Simulation summary

GGA-PBE run on lithium fluoride [#225], (110) slab, 21.3 Å slab finished: ionisation energy = 7.1 eV; vs experiment: LiF (Fm-3m): ionisation energy = 12 eV (photoemission threshold, Eg + Ea)
GGA-PBEsol run on Mg2ZnCd3O6 [#8] finished: average bond length from Zn to its 4 closest atoms = 2.001 Å, average bond length from Cd to its 4 closest atoms = 2.190 Å
optB88-vdW run on WMoSe4 [#187], neutral interstitial selenium (Se_i), 24-atom host supercell, chemical potentials taken from the elemental phases (remark: doubtful: it includes the strain energy of another functional's geometry) finished: defect formation energy = 4.0 eV
GGA-PBE run on nickel trialuminide [#12], (010) slab, 6.9 Å slab finished: WF = 4.2 eV